Computed values

trigonal N2TaV (P-3m1, trigonal) by DFT-PBE → formation energy -0.96 eV per atom
monoclinic HfSe8SnW2 (C2/m, monoclinic) by DFT-PBE → formation energy -0.54 eV per atom
trigonal Bi3Ca2Mg4Sb (P3m1, trigonal) by PET-OMAD-S (machine-learned potential) → formation energy -0.62 eV per atom
monoclinic MoSi4Ti3 (Pm, monoclinic) by DFT-PBEsol → formation energy -0.71 eV per atom
rhombohedral PbSSeSn (R3m, rhombohedral) by DFT-PBE → formation energy -0.48 eV per atom
orthorhombic ordered Sr0.5Ca0.5SnO3 (Pmma, orthorhombic), Pmma ordering, 67% unlike pairs by MACE-MPA-0 (machine-learned potential) → formation energy -2.37 eV per atom
Heusler MnRu2Si by DFT-PBE → formation energy -0.45 eV per atom
trigonal ordered Sn0.75Ge0.25S0.5Se1.5 (P-3m1, trigonal) by PBE+D3(BJ) → formation energy -0.34 eV per atom
tetragonal ordered Sn0.5Ge0.5O (P4/nmm, tetragonal) by DFT (r2SCAN) (remark: doubtful: it includes the strain energy of another functional's geometry) → formation energy -1.21 eV per atom
monoclinic BiPb2S6Ta (C2/m, monoclinic) by r²SCAN+rVV10 (remark: doubtful: it includes the strain energy of another functional's geometry) → formation energy -0.73 eV per atom
WNbSi4 (I41/amd) by MACE-MPA-0 (machine-learned potential) → formation energy -0.42 eV per atom
WReS2Te2 (P-6m2) by DFT-PBEsol (remark: doubtful: it includes the strain energy of another functional's geometry) → formation energy -0.31 eV per atom